| Crystal | System | Method | Remark | Result |
|---|---|---|---|---|
| Ru(0001)-(2×2) with 0.25 ML of O in hcp sites | surface Ru atom (bonded to 9 Ru, and to N of the adsorbate; 1.2 Å below the adsorbate-free surface's top heavy atom) beside reacted NF3 (split into FN (on Ru) and 2 × F (on Ru)), at a coverage of 0.99/nm² | RPBE ΔSCF on r2SCAN+rVV10 geometries | its lab check passed, but had no case like this; other products may be lower | core-level Ru 3d5/2 binding energy (from the Fermi level, calibrated to one measured line) 279.69 eV; core-level Ru 3d5/2 binding-energy shift (relative to the substrate's own line) -0.30 eV |
| bare RuAl(110) | surface Ru atom (bonded to 6 Al and 4 Ru, and to O of the adsorbate; level with the adsorbate-free surface's top heavy atom) beside reacted NO (split into N (on Al and Ru) and O (on Al and Ru)), coverage 1.00 per nm² | PBEsol ΔSCF on r2SCAN+rVV10 geometries | its lab check passed, but had no case like this; its calibration, in a metal, may not carry over; other products may be lower | core-level Ru 3d5/2 binding energy (from the Fermi level, calibrated to one measured line) 278.70 eV |